Simulation summary

crystal, space group, method, energy by which the lowest direct gap exceeds the band gap with the DD-r2SCANH functional [eV]
YAlO3, Pnma, DD-r²SCANH with spin-orbit coupling, 0.00